Calculated properties

## 4Hb-TaSe2 in P63/mmc, Ni substituting for Ta (site 2 of 2), 1 in 12
HISS results
remark: doubtful: the cells may be in different spin or electronic states, so their differences needn't come from the stated change
total spin magnetic moment of the cell: 4.906 μB

## Co8Ni3 in C2/m
r2SCAN+rVV10 results
net spin moment: 1.52 μB per atom

## InGa3BP5 in R3m, (11-20) surface, 5.7 Å film
HSE06 results
remark: doubtful: the cells may differ in a second way, such as a distortion that only some of them made, so their differences needn't come from the stated change
ionization energy: 5.31 eV

## half-Heusler ErAuSn in F-43m
PBEsol+SOC results
density of states within about 0.4 eV of the Fermi energy: 1.993 states/eV per atom
largest local spin magnetic moment μ_spin: 2.422 μB
largest absolute orbital contribution to an atom's magnetic moment: 3.337 μB